Calculated properties

With DFT-LDA, we obtain for the (1 1 0) surface of B2 FeCo (7.9 Å film) (remark: doubtful: it includes the strain energy of another functional's geometry) a surface energy σ of 3.04 J/m^2. Calculations on the (1 0 0) surface of NiCoRuSi6 (#44) (3.8 Å film) with r2SCAN meta-GGA (remark: doubtful: it includes the strain energy of another functional's geometry) yield a surface energy σ of 1.58 J/m^2. With DFT (PBEsol), we obtain for the (100) surface of HfVO4 (P-421m) (4.7 Å film) a surface energy σ of 1.08 J/m^2. Calculations on the (1 1 0) surface of Au4Cr (#87) (4.6 Å film) with r2SCAN meta-GGA (remark: doubtful: it includes the strain energy of another functional's geometry) yield a surface energy σ of 1.13 J/m^2. In experiments on TaC (phase not stated), the mean surface energy is 1.29 J/m² (1373 K). Calculations on the (1 1 0) surface of TaC (tantalum monocarbide) (#216) (10.1 Å film) with r2SCAN meta-GGA (remark: doubtful: it includes the strain energy of another functional's geometry) yield a surface energy σ of 2.45 J/m^2. Calculations on the (1 0 0) surface of NbScSi2 (#31) (3.7 Å film) with DFT (PBE) (remark: doubtful: it includes the strain energy of another functional's geometry) yield a surface energy σ of 1.75 J/m^2. With DFT (PBE), we obtain for the (0 0 1) surface of AlSc2N3 (#71) (9.2 Å film) (remark: doubtful: it includes the strain energy of another functional's geometry) a surface energy σ of 2.50 J/m^2. Calculations on the (1 1 0) surface of Sc4YN5 (#87) (5.1 Å film) with LAK (remark: doubtful: it includes the strain energy of another functional's geometry) yield a surface energy σ of 2.15 J/m^2. With DFT (PBEsol), we obtain for the (11-20) surface of AlBaSi (#187) (6.4 Å film) a surface energy σ of 0.91 J/m^2. With DFT (PBEsol), we obtain for the (0 0 1) surface of orthorhombic chromium monoboride (8.7 Å film) a surface energy σ of 4.29 J/m^2. Calculations on the (10-10) surface of RbC8 (rubidium graphite) (#191) (4.3 Å film) with PW91 (remark: doubtful: it includes the strain energy of another functional's geometry) yield a surface energy σ of 2.75 J/m^2. With DFT (PBE), we obtain for the (1 0 0) surface of InSc2YN4 (#119) (6.9 Å film) (remark: doubtful: it includes the strain energy of another functional's geometry) a surface energy σ of 0.96 J/m^2. With CHGNet 0.3.0 (machine-learned potential), we obtain for the (10-10) surface of NiPdSi (#189) (10.7 Å film) a surface energy σ of 1.01 J/m^2. Calculations on the (0 1 0) surface of NiPtW (#44) (7.5 Å film) with PET-OMat-S (machine-learned potential) yield a surface energy σ of 2.85 J/m^2. Calculations on the (0 0 1) surface of monoclinic AlGaO3 (5.5 Å film) with DFT-LDA yield a surface energy σ of 2.11 J/m^2. With SevenNet-l3i5 (machine-learned potential), we obtain for the (11-20) surface of LiNbO3-type lithium tantalate (10.3 Å film) a surface energy σ of 1.12 J/m^2. Calculations on the (11-20) surface of γ-molybdenum monocarbide (10.1 Å film) with PET-OMat-S (machine-learned potential) yield a surface energy σ of 3.46 J/m^2. Calculations on the (10-10) surface of KBiS2 (R-3m) (4.8 Å film) with PBE+D3 (remark: doubtful: it includes the strain energy of another functional's geometry) yield a surface energy σ of 0.63 J/m^2. Calculations on the (1 1 0) surface of CuTe (copper(II) telluride) (#225) (3.8 Å film) with r2SCAN meta-GGA (remark: doubtful: it includes the strain energy of another functional's geometry) yield a surface energy σ of 0.51 J/m^2. Calculations on the (10-10) surface of Al4NiIr2Ru (#166) (3.6 Å film) with SevenNet-0 (machine-learned potential) yield a surface energy σ of 2.25 J/m^2. With PW91, we obtain for the (1 0 0) surface of NiPtSi2 (#31) (7.0 Å film) (remark: doubtful: it includes the strain energy of another functional's geometry) a surface energy σ of 1.54 J/m^2. With DFT-LDA, we obtain for the (11-20) surface of Ge3C (#156) (7.1 Å film) a surface energy σ of 0.57 J/m^2. In experiments on Fe (Im-3m), the mean surface energy is 2.1 J/m² (generally measured just below the melting point). With DFT (PBE), we obtain for the (0 0 1) surface of Fe (iron) (#225) (6.8 Å film) (remark: doubtful: it includes the strain energy of another functional's geometry) a surface energy σ of 1.92 J/m^2. With DFT (PBEsol), we obtain for the (0001) surface of Ag3Au (#194) (4.7 Å film) a surface energy σ of 0.96 J/m^2.